{"formula": "tetragonal copper dialuminide", "sg": "I4/mcm", "case": "Br bound to the Al vacancy", "xc": "r2SCAN+rVV10 on rescaled r2SCAN geometries", "remark": "not checked against measurements; the small cell strains the interstitial, raising its energy", "log₁₀(N_vac/N_host) for a trapped Br fraction of 0.5 at T = 100 °C": -29.6, "log₁₀(N_vac/N_host) for a trapped Br fraction of 0.5 at T = 400 °C": -16.9, "log₁₀(N_vac/N_host) for a trapped Br fraction of 0.5 at T = 800 °C": -11.0}
{"formula": "cubic nickel monoaluminide", "sg": "Pm-3m", "case": "Br bound to the Ni vacancy", "xc": "RPBE on rescaled r2SCAN geometries", "remark": "not checked against measurements; the small cell strains the interstitial, raising its energy", "log₁₀(N_vac/N_host) for a trapped Br fraction of 0.5 at T = 100 °C": -48.1, "log₁₀(N_vac/N_host) for a trapped Br fraction of 0.5 at T = 400 °C": -26.6, "log₁₀(N_vac/N_host) for a trapped Br fraction of 0.5 at T = 800 °C": -16.7}